First-principles data

r2SCAN gives the (010) surface of YIr2B2 (Fddd) (4.6 Å thick film) a vacuum work function of 4.53 eV.